H_O-doped MgZnO2 (Pmc21) at 6.25% site fraction, 2.6×10²¹ H/cm³, ordered alloy, periodic array of neutral dopants, site beside 2 Mg and 2 Zn, at the undoped r2SCAN lattice, site symmetry m, no spin-orbit coupling by TASK on r2SCAN geometries (remark: the same calculation in HSE06 missed its lab check; another form is close in energy, and other methods may prefer it) → optical effective mass along a of the undoped host in the rigid-band approximation at the same electron concentration 0.585 m₀, rigid-band electron optical mass along [010] of the dopant-free host at the same carrier concentration 0.621 m₀, rigid-band optical mass m*_opt along c of the undoped crystal at matched electron density 0.593 m₀
MgZnO2:Ce (Pmc2₁, No. 26) with Ce substituting for 3.12% of the Mg (6.6×10²⁰ cm⁻³), ordered alloy, neutral dopants in a periodic supercell, undoped r2SCAN lattice parameters, without SOC by r²SCAN (remark: the same calculation in HSE06 missed its lab check) → optical effective mass along a of the undoped host in the rigid-band approximation at the same electron concentration 0.429 m₀, rigid-band electron optical mass along [010] of the dopant-free host at the same carrier concentration 0.448 m₀, rigid-band optical mass m*_opt along c of the undoped crystal at matched electron density 0.439 m₀
In_Zn-doped MgZnO2 (Pmc21) at 12.5% site fraction, 2.6×10²¹ In/cm³, ordered alloy, neutral dopants in a periodic supercell, undoped r2SCAN lattice parameters, without SOC by TASK on r2SCAN geometries (remark: the same calculation in HSE06 missed its lab check) → optical effective mass along a of the undoped host in the rigid-band approximation at the same electron concentration 0.585 m₀, rigid-band electron optical mass along [010] of the dopant-free host at the same carrier concentration 0.621 m₀, rigid-band optical mass m*_opt along c of the undoped crystal at matched electron density 0.593 m₀